First-principles data

Crystal	Symmetry	observed	Method	Remark	Formation energy [eV per atom]
Zn5S4Te	I-4	-	GGA-PBEsol	-	-0.7
Pb₃CdS₃Se	R3m, #160	-	r²SCAN	-	-0.7
Ca₄NPSe	Cmcm, #63	-	MACE-MPA-0 (machine-learned potential)	-	-1.3
CdLiAs	P6₃mc, #186	-	PET-MAD-S 1.6 (machine-learned potential)	-	-0.5
BaHN	Pnma, #62	BaHN (Fm-3m): formation enthalpy -53.8 kcal/mol, or -0.778 eV/atom (298 K)	SCAN+rVV10	-	-0.8
Sn₃C	P3̄m1, #164	-	HSE	-	0.6
Ir₃V	P6₃/mmc, #194	-	GGA-PBEsol	-	-0.5
A15 PtCr₃	-	-	MS0	-	0.2
ZnAg₂Au	P4/mmm, #123	-	r2SCAN+SOC	-	-0.1
Al₂CaO₄	Cmcm, #63	Al2CaO4 (amorphous): formation enthalpy -545 kcal/mol (298 K, glass)	GGA-PBEsol	-	-3.0
Au₄V₃Nb₅	P1, #1	-	HSE	-	0.0
PbAg₄SiS₆	Cm, #8	-	MACE-MPA-0 (machine-learned potential)	-	-0.2
Se₅S₃	P1, #1	-	PBEsol+D3(BJ)	doubtful: it relaxed to a cell whose proportions differ from the given one's by over 8%	0.0
ordered SrS₀.₂₅Se₀.₇₅	Pmmm, #47	-	GGA-PBEsol	-	-2.1
CoPtHf₄	P4/mmm, #123	-	rMS-RPBEl	-	-0.5
BaMg2SbBi	P3m1	-	GGA-PBEsol	-	-0.7